DFT results

Calculations on NOI (space group C2/m, No. 12) with r²SCAN+rVV10 yield a volume of 23.0 Å³/atom.
Calculations on ZrCo2B (space group R-3m, No. 166) with GGA-PBE yield a calculated band gap of 0.00 eV.
Calculations on BeThF6 (space group Fm-3m, No. 225) with r²SCAN yield a formation energy of -3.87 eV/atom.
Calculations on Tl2Pt3Se4 (space group Immm) with r²SCAN+rVV10 yield a density of 10.50 g/cm³, an energy above competing phases of 71 meV/atom and a cohesive energy of 4.15 eV/atom.
Calculations on K2CuAgC4 (space group P42/mnm) with r²SCAN yield a net magnetic moment of 0.00 μB/atom.
Calculations on PbIr2Se4 (space group C2/m, No. 12) with r²SCAN+rVV10 yield a volume of 24.0 Å³/atom.
Calculations on LuSbO4 (space group C2/c, No. 15) with r²SCAN yield a formation energy of -2.56 eV/atom.
With r²SCAN, we obtain for LiLa2RhO6 (space group P2_1/c, No. 14) a formation energy of -2.54 eV/atom.
With HSE06, we obtain for K2GdCuMo2O10 (space group P-1, No. 2) a calculated band gap of 3.10 eV.
Calculations on CsRbF2 (space group P4/mmm, No. 123) with r²SCAN+rVV10 yield a net magnetic moment of 0.00 μB/atom.
With vdW-DF3-opt2, we obtain for AgAuBr2Cl2 (space group C2/c, No. 15) a density of 5.78 g/cm³ and an energy above competing phases of -3 meV/atom.
Calculations on FrLiMgI4 (space group I222) (compare: mixture) with LDA yield a volume in LDA of 40.96 Å³ per atom and a formation energy in LDA of -1.214 eV per atom.